H at an interstitial site in amorphous In-Sn oxide (In:Sn = 5:1 at. ratio), 155-atom supercell, sample 4 / r2SCAN meta-GGA (remark: a learned potential made the glass; the activation energy is too high, to judge by measurements on In-Ga-Zn oxides) / long-range migration barrier from the deepest site (charge +1) 1.49 eV